Simulation summary

crystal  symmetry  system  method  remark  result
HfGaF5  C2/c, no. 15  Ta replacing Hf (TaHf), 1 in every 4 substituted  DD-RSH-CAM  doubtful: differences from other cells or methods may come from unequal k-meshes, smearings or other settings  largest single-site spin moment (m_max) 0.477 μB
Pd3Se4  C2/m  (110) surface, 10.9 Å film  PET-OMAD-S (machine-learned potential)  -  surface energy per unit area 0.57 J m-2